First-principles data

## Al5InP2As4 in Pmm2, #25, ε_biax = -2.4% in the (010) plane
GFN1-xTB (tight binding) results
energy relative to the unstrained cell: 8.929 meV/atom
mean in-plane stress, positive in tension: -2.663 GPa

## AlPtEuGe2 in Imm2, #44
MACE-MPA-0 (machine-learned potential) results
shear modulus (Hill average): 38.67 GPa
Young's modulus (Hill average): 100.5 GPa

## Cd3Hg3Se2Te4 in P3m1
PBE+D3(BJ) results
remark: doubtful: it includes the strain energy of another functional's geometry
energy of formation: -0.3 eV per atom

## BiSbSeTe2 in Cm, #8, uniaxial strain ∥ [100]: -2.4%, transverse dimensions constant
r2SCAN+D3(BJ) results
energy relative to the unstrained cell: 2.066 meV/atom
uniaxial stress, positive in tension: -0.878 GPa